First-principles data

Calculations on geikielite (MgTiO3) (space group R-3) with DFT-r2SCAN (remark: the highest polar mode's) yield a TO(Γ) frequency of 712 cm-1.